DFT results

Task: estimate the GGA-PBEsol result for Mn2ReCdGe2 [Cccm].
Answer: ΔH_mix relative to Mn3CdGe2 (P6/mmm) and Re3CdGe2 (P6/mmm) 8.668 meV per atom, polycrystalline Poisson's ratio ν (Hill average) 0.276, longitudinal sound velocity vl (polycrystalline) 4.853 km/s, shear sound speed (polycrystalline) 2.701 km/s and Debye temperature (elastic) 352.8 K